Simulation summary

According to r²SCAN+rVV10 with HSE06 band edges, the hexagonal GaN(10$\bar{1}$0)/tetragonal ZrO$_{2}$(101) interface, fit 2 has a valence band step from ZrO$_{2}$ to GaN of 2.05 eV and a conduction band step from ZrO$_{2}$ to GaN of -0.444 eV. As measured, the interface of GaN with ZrO2 has a valence band offset of 1 eV (GaN's edge is the higher, film, ZrO2 by atomic layer deposition, XPS) and a conduction band offset of 1.2 eV (ZrO2's edge is the higher, film, ZrO2 by atomic layer deposition, XPS).

According to r²SCAN+rVV10 with HSE06 band edges, P-3m1 AgScSe2(0001) on P63/mmc MoSe2(0001), fit 2 has a valence band step from MoSe$_{2}$ to AgScSe$_{2}$ of 1.06 eV and a conduction band step from MoSe$_{2}$ to AgScSe$_{2}$ of 1.01 eV.

According to r²SCAN+rVV10 with HSE06 band edges, Fddd RuGa2(001) on F-43m GaAs(111)A, fit 2 has a valence band step from GaAs to RuGa$_{2}$ of 0.494 eV and a conduction band step from GaAs to RuGa$_{2}$ of -0.223 eV.

According to r²SCAN+rVV10 with HSE06 band edges, the cubic CuI(110)/cubic BaTe(100) interface has a valence band step from BaTe to CuI of 0.0584 eV and a conduction band step from BaTe to CuI of 0.570 eV.

At the r²SCAN+rVV10 with HSE06 band edges level, I4/mmm Rb2HgO2(001) on I-42d CuInSe2(101) shows a valence band step from CuInSe$_{2}$ to Rb$_{2}$HgO$_{2}$ of 0.487 eV and a conduction band step from CuInSe$_{2}$ to Rb$_{2}$HgO$_{2}$ of 3.14 eV.

At the r²SCAN+rVV10 with HSE06 band edges level, the tetragonal BaZrN$_{2}$(001)/orthorhombic Na$_{2}$PtO$_{2}$(001) interface, fit 2 shows a valence band step from Na$_{2}$PtO$_{2}$ to BaZrN$_{2}$ of 1.01 eV and a conduction band step from Na$_{2}$PtO$_{2}$ to BaZrN$_{2}$ of -0.199 eV.

At the r²SCAN+rVV10 with HSE06 band edges level, F-43m ZnS(100) on Cmce Bi2TeO6(010) shows a valence band step from Bi$_{2}$TeO$_{6}$ to ZnS of 1.72 eV and a conduction band step from Bi$_{2}$TeO$_{6}$ to ZnS of 2.15 eV.

According to r²SCAN+rVV10 with HSE06 band edges, the tetragonal AgAlS$_{2}$(103)/tetragonal CuGaSe$_{2}$(103) interface has a valence band step from CuGaSe$_{2}$ to AgAlS$_{2}$ of -1.28 eV and a conduction band step from CuGaSe$_{2}$ to AgAlS$_{2}$ of 0.550 eV.

At the r²SCAN+rVV10 with HSE06 band edges level, Ibam SiSe2(100) on P-6m2 GaSe(0001) shows a valence band step from GaSe to SiSe$_{2}$ of -0.789 eV and a conduction band step from GaSe to SiSe$_{2}$ of 0.0870 eV.

According to r²SCAN+rVV10 with HSE06 band edges, the tetragonal CuInSe$_{2}$(110)/cubic Na$_{2}$S(110) interface has a valence band step from Na$_{2}$S to CuInSe$_{2}$ of 1.43 eV and a conduction band step from Na$_{2}$S to CuInSe$_{2}$ of -1.42 eV.

According to r²SCAN+rVV10 with HSE06 band edges, F-43m BAs(110) on I-42m Cu2CdSiTe4(110) has a valence band step from Cu$_{2}$CdSiTe$_{4}$ to BAs of -0.216 eV and a conduction band step from Cu$_{2}$CdSiTe$_{4}$ to BAs of 0.399 eV.

At the r²SCAN+rVV10 with HSE06 band edges level, the tetragonal BaO$_{2}$(110)/chalcopyrite CuBS$_{2}$(110) interface shows a valence band step from CuBS$_{2}$ to BaO$_{2}$ of 0.127 eV and a conduction band step from CuBS$_{2}$ to BaO$_{2}$ of 1.25 eV.

According to r²SCAN+rVV10 with HSE06 band edges, Fd-3m Bi2Sn2O7(110) on F-43m SiGe(110) has a valence band step from SiGe to Bi$_{2}$Sn$_{2}$O$_{7}$ of -2.55 eV and a conduction band step from SiGe to Bi$_{2}$Sn$_{2}$O$_{7}$ of -0.0481 eV.

At the r²SCAN+rVV10 with HSE06 band edges level, the rhombohedral RbNdSe$_{2}$(0001)/cubic AlP(111)A interface, fit 2 (remark: 4f levels left out) shows a valence band step from AlP to RbNdSe$_{2}$ of 1.97 eV and a conduction band step from AlP to RbNdSe$_{2}$ of 2.21 eV.

According to r²SCAN+rVV10 with HSE06 band edges, the chalcopyrite-type CuPN$_{2}$(110)/rhombohedral MoS$_{2}$(0001) interface has a valence band step from MoS$_{2}$ to CuPN$_{2}$ of -0.117 eV and a conduction band step from MoS$_{2}$ to CuPN$_{2}$ of 1.76 eV.

At the r²SCAN+rVV10 with HSE06 band edges level, Cmcm SnSe(010) on I41/amd NbBO4(110) shows a valence band step from NbBO$_{4}$ to SnSe of 3.89 eV and a conduction band step from NbBO$_{4}$ to SnSe of 0.0774 eV.

At the r²SCAN+rVV10 with HSE06 band edges level, Fm-3m MgSe(100) on R-3m Bi2Te3(0001) shows a valence band step from Bi$_{2}$Te$_{3}$ to MgSe of -0.0835 eV and a conduction band step from Bi$_{2}$Te$_{3}$ to MgSe of 2.19 eV.

According to r²SCAN+rVV10 with HSE06 band edges, the tetragonal GeO$_{2}$(110)/cubic GaSb(110) interface has a valence band step from GaSb to GeO$_{2}$ of -3.67 eV and a conduction band step from GaSb to GeO$_{2}$ of -0.537 eV.

According to r²SCAN+rVV10 with HSE06 band edges, P-3m1 Ho2O2Se(01-11) on Im-3 CoSb3(110) (remark: 4f levels left out) has a valence band step from CoSb$_{3}$ to Ho$_{2}$O$_{2}$Se of -1.12 eV and a conduction band step from CoSb$_{3}$ to Ho$_{2}$O$_{2}$Se of 1.05 eV.

At the r²SCAN+rVV10 with HSE06 band edges level, the perovskite SrBiO$_{3}$(011)/6H SiC(0001)A interface, fit 2 shows a valence band step from SiC to SrBiO$_{3}$ of 0.424 eV and a conduction band step from SiC to SrBiO$_{3}$ of -1.40 eV.

At the r²SCAN+rVV10 with HSE06 band edges level, the orthorhombic SrH$_{2}$(001)/hexagonal ZnS(10$\bar{1}$0) [4H polytype] interface shows a valence band step from ZnS to SrH$_{2}$ of -0.875 eV and a conduction band step from ZnS to SrH$_{2}$ of -0.106 eV.

At the r²SCAN+rVV10 with HSE06 band edges level, Ibam Ba2ZnBi2(010) on R-3 MgPdF6(01-12) shows a valence band step from MgPdF$_{6}$ to Ba$_{2}$ZnBi$_{2}$ of 4.00 eV and a conduction band step from MgPdF$_{6}$ to Ba$_{2}$ZnBi$_{2}$ of -0.204 eV.

According to r²SCAN+rVV10 with HSE06 band edges, the trigonal CaMg$_{2}$As$_{2}$(0001)/vacancy-ordered double perovskite Cs$_{2}$ZrCl$_{6}$(111) interface has a valence band step from Cs$_{2}$ZrCl$_{6}$ to CaMg$_{2}$As$_{2}$ of 4.52 eV and a conduction band step from Cs$_{2}$ZrCl$_{6}$ to CaMg$_{2}$As$_{2}$ of 1.44 eV.

According to r²SCAN+rVV10 with HSE06 band edges, the rhombohedral KLuS$_{2}$(0001)/hexagonal WSe$_{2}$(0001) interface has a valence band step from WSe$_{2}$ to KLuS$_{2}$ of 0.802 eV and a conduction band step from WSe$_{2}$ to KLuS$_{2}$ of 2.67 eV.

According to r²SCAN+rVV10 with HSE06 band edges, the orthorhombic SrZrO$_{3}$(010)/tetragonal BaCu$_{2}$O$_{2}$(001) interface has a valence band step from BaCu$_{2}$O$_{2}$ to SrZrO$_{3}$ of -1.73 eV and a conduction band step from BaCu$_{2}$O$_{2}$ to SrZrO$_{3}$ of 0.989 eV.

According to r²SCAN+rVV10 with HSE06 band edges, the tetragonal Zr$_{3}$GeO$_{8}$(001)/cubic MgS(100) interface has a valence band step from MgS to Zr$_{3}$GeO$_{8}$ of -2.08 eV and a conduction band step from MgS to Zr$_{3}$GeO$_{8}$ of -0.195 eV.

At the r²SCAN+rVV10 with HSE06 band edges level, the tetragonal CdSnP$_{2}$(110)/cuprite Cu$_{2}$O(110) interface shows a valence band step from Cu$_{2}$O to CdSnP$_{2}$ of 0.118 eV and a conduction band step from Cu$_{2}$O to CdSnP$_{2}$ of -0.635 eV.

According to r²SCAN+rVV10 with HSE06 band edges, the cubic BaSnO$_{3}$(100)/tetragonal InGaAs$_{2}$(001) [zincblende (100)] interface has a valence band step from InGaAs$_{2}$ to BaSnO$_{3}$ of -1.85 eV and a conduction band step from InGaAs$_{2}$ to BaSnO$_{3}$ of 0.178 eV.

According to r²SCAN+rVV10 with HSE06 band edges, Pm-3m TlBr(110) on I-42d CuInS2(110) has a valence band step from CuInS$_{2}$ to TlBr of -0.801 eV and a conduction band step from CuInS$_{2}$ to TlBr of -0.139 eV.

At the r²SCAN+rVV10 with HSE06 band edges level, the orthorhombic GeS(001)/tetragonal InGaAs$_{2}$(100) [zincblende (110)] interface shows a valence band step from InGaAs$_{2}$ to GeS of -0.212 eV and a conduction band step from InGaAs$_{2}$ to GeS of 0.918 eV.

According to r²SCAN+rVV10 with HSE06 band edges, the perovskite CaSnO$_{3}$(001)/tetragonal AlGaAs$_{2}$(100) [zincblende (110)] interface has a valence band step from AlGaAs$_{2}$ to CaSnO$_{3}$ of -3.17 eV and a conduction band step from AlGaAs$_{2}$ to CaSnO$_{3}$ of -0.708 eV.

At the r²SCAN+rVV10 with HSE06 band edges level, Cmc21 Si2N2O(110) on P42/mnm SnO2(100) shows a valence band step from SnO$_{2}$ to Si$_{2}$N$_{2}$O of 0.956 eV and a conduction band step from SnO$_{2}$ to Si$_{2}$N$_{2}$O of 4.75 eV.